Calculated properties

Calculations on a Zn atom (bonded to 4 O; 3.38 Å from the defect) at an O vacancy holding one H (charge +1; as H on metal; the missing O was bonded to 3 In; nearest metals In at 1.9 Å, In at 2.3 Å, In at 2.6 Å, Zn at 3.3 Å and Zn at 3.3 Å) in amorphous ternary oxide containing indium and zinc in a mole ratio of 1 to 1 with r²SCAN (remark: not checked against measurements; a learned potential made the glass; includes a lasting rearrangement of the glass; without the cell's charged background, about 0.2 eV higher per unit of positive charge; with the core hole its sign may differ) yield an initial-state Zn 1s binding-energy shift (relative to its element's mean in the defect-free film) of 0.13 eV and an initial-state Zn 1s binding-energy shift (relative to the same atom without the defect) of 0.04 eV.

With r²SCAN, we obtain for a Zn atom (bonded to 5 O; to 4 O without the defect; 3.96 Å from the defect) at an O vacancy holding two H (charge 0; as two H on metals; the missing O was bonded to 2 Ga and 1 Zn; nearest metals Ga at 1.8 Å, Ga at 2.1 Å, Zn at 2.1 Å, Ga at 3.5 Å and Zn at 3.7 Å) in amorphous ternary oxide containing gallium and zinc in a mole ratio of 1 to 1 (remark: not checked against measurements; a learned potential made the glass; with the core hole its sign may differ) an initial-state Zn 1s binding-energy shift (relative to its element's mean in the defect-free film) of 0.34 eV and an initial-state Zn 1s binding-energy shift (relative to the same atom without the defect) of -0.07 eV.

With r²SCAN, we obtain for a Zn atom (bonded to 4 O; 3.87 Å from the defect) at an O vacancy (charge 0; the missing O was bonded to 2 In and 2 Zn; nearest metals Zn at 1.4 Å, In at 1.8 Å, Zn at 1.9 Å, In at 2.5 Å and In at 3.5 Å) in amorphous mixed oxide of indium, gallium and zinc in the atomic proportions 2:1:3 (remark: not checked against measurements; a learned potential made the glass; with the core hole its sign may differ) an initial-state Zn 1s binding-energy shift (relative to its element's mean in the defect-free film) of 0.60 eV and an initial-state Zn 1s binding-energy shift (relative to the same atom without the defect) of 0.10 eV.

Calculations on a Zn atom (bonded to 4 O; 2.82 Å from the defect) at an O vacancy holding one H (charge +1; as H on metal; the missing O was bonded to 1 In and 3 Zn; nearest metals Zn at 2.1 Å, Zn at 2.2 Å, Zn at 2.4 Å, In at 2.4 Å and Zn at 3.1 Å) in amorphous In-Zn oxide (In:Zn = 1:5) with r²SCAN (remark: not checked against measurements; a learned potential made the glass; without the cell's charged background, about 0.2 eV higher per unit of positive charge; with the core hole its sign may differ) yield an initial-state Zn 1s binding-energy shift (relative to its element's mean in the defect-free film) of 0.06 eV and an initial-state Zn 1s binding-energy shift (relative to the same atom without the defect) of -0.03 eV.

Calculations on a Zn atom (with a share of the trapped electrons; neighbours O at 1.93 and 1.98 Å; nearest metal Zn at 2.47 Å; 1.63 Å from the defect) at an O vacancy with one H 4.2 Å away (charge -1; as H on metal; the missing O was bonded to 1 Ga and 3 Zn; the metals nearest to the vacant site are Zn at 1.4 Å, Zn at 1.4 Å, Zn at 1.6 Å, Zn at 3.4 Å and Zn at 3.4 Å) in amorphous mixed oxide of indium, gallium and zinc in the atomic proportions 1:3:6 with r²SCAN (remark: not checked against measurements; a learned potential made the glass; metals trap two of the electrons, and in HSE06 such forms are almost never as stable as charge +1; without the cell's charged background, about 0.2 eV higher per unit of positive charge; with the core hole its sign may differ) yield an initial-state Zn 1s binding-energy shift (relative to its element's mean in the defect-free film) of 0.88 eV and an initial-state Zn 1s binding-energy shift (relative to the same atom without the defect) of 0.62 eV.

Calculations on a Zn atom (bonded to 4 O; 2.37 Å from the defect) at an O vacancy holding two H (charge +2; as one H on metal and a hydroxyl; the missing O was bonded to 2 Ga and 1 Zn; nearest metals Ga at 1.9 Å, Ga at 1.9 Å, Ga at 2.9 Å, Zn at 3.0 Å and Zn at 3.3 Å) in amorphous ternary oxide containing gallium and zinc in a mole ratio of 1 to 2 with r²SCAN (remark: not checked against measurements; a learned potential made the glass; without the cell's charged background, about 0.2 eV higher per unit of positive charge; with the core hole its sign may differ) yield an initial-state Zn 1s binding-energy shift (relative to its element's mean in the defect-free film) of -0.23 eV and an initial-state Zn 1s binding-energy shift (relative to the same atom without the defect) of -0.11 eV.

With r²SCAN, we obtain for a Zn atom (bonded to 4 O; 3.99 Å from the defect) at interstitial H (charge -1; as H on metal; nearest metals Zn at 1.6 Å, Zn at 1.7 Å, In at 3.1 Å, In at 3.4 Å and Zn at 3.4 Å) in amorphous In-Ga-Zn oxide (In:Ga:Zn = 5:1:6) (remark: not checked against measurements; a learned potential made the glass; usually not the lowest form at this charge; includes a lasting rearrangement of the glass; without the cell's charged background, about 0.2 eV higher per unit of positive charge; with the core hole its sign may differ) an initial-state Zn 1s binding-energy shift (relative to its element's mean in the defect-free film) of -0.13 eV and an initial-state Zn 1s binding-energy shift (relative to the same atom without the defect) of 0.08 eV.

Calculations on a Zn atom (bonded to 4 O; 3.85 Å from the defect) at an O vacancy (charge +2; the missing O was bonded to 4 Zn; nearest metals Zn at 1.8 Å, Zn at 1.9 Å, Zn at 2.0 Å, Zn at 2.1 Å and Zn at 3.0 Å) in amorphous ternary oxide containing indium and zinc in a mole ratio of 1 to 3 with r²SCAN (remark: not checked against measurements; a learned potential made the glass; without the cell's charged background, about 0.2 eV higher per unit of positive charge; with the core hole its sign may differ) yield an initial-state Zn 1s binding-energy shift (relative to its element's mean in the defect-free film) of -0.16 eV and an initial-state Zn 1s binding-energy shift (relative to the same atom without the defect) of 0.07 eV.